Calculations on O trapped at a vacancy in columbium (Nb) [Im-3m] with PBEsol on rescaled r2SCAN geometries (remark: not checked against measurements) yield a log₁₀ c_v for 50% O trapping at 100 °C (c_v in vacancies per host atom) of -11.9, a log₁₀ c_v for 50% O trapping at 400 °C (c_v in vacancies per host atom) of -6.7 and a log₁₀ c_v for 50% O trapping at 800 °C (c_v in vacancies per host atom) of -4.3.